r2SCAN+SOC predicts that electrons as charge carriers in MoIn$_2$O$_6$ (P4$_2$/mnm) has a Seebeck coefficient at 600 K (doping 1e+18 per cm³) of -554 μV/K, a Seebeck coefficient at 600 K (doping 1e+19 per cm³) of -358 μV/K, a Seebeck coefficient at 600 K (doping 1e+20 per cm³) of -175 μV/K and a Seebeck coefficient at 600 K (doping 1e+21 per cm³) of -62 μV/K.
r2SCAN+SOC gives mobile holes (h⁺) in PrAsS (Pnma) (remark: The undoped crystal's own electrons and holes change the coefficient by 10 μV/K or more up to 10¹⁸ per cm³ at 300 K, up to 10¹⁹ at 600 K and up to 10²⁰ at 900 K, and the second set's often at heavier doping and lower temperature too. Those values, of which some even have their sign reversed, hang on the gap, and on giving electrons and holes the same relaxation time. r2SCAN usually makes a gap too narrow. In the DFT code and without spin-orbit coupling, HSE06 gives these bands a gap of 0.05 eV) a Seebeck coefficient at 600 K (doping 1e+18 per cm³) of -44 μV/K, a Seebeck coefficient at 600 K (doping 1e+19 per cm³) of 47 μV/K, a Seebeck coefficient at 600 K (doping 1e+20 per cm³) of 69 μV/K and a Seebeck coefficient at 600 K (doping 1e+21 per cm³) of 56 μV/K.